Simulation summary

* Hf(NH)F3(a) → HfF3(a) + NH(a), HfN(100), Hf/N termination: rev-vdW-DF2 Hf–N distance in the transition state, breaking bond 3.56 angstrom, ν_imag of the transition state (magnitude, slab frozen) 215 cm^-1, net QTAIM charge on the adsorbate in the transition state -1.48 e, ZPE correction to the forward barrier -0.04 eV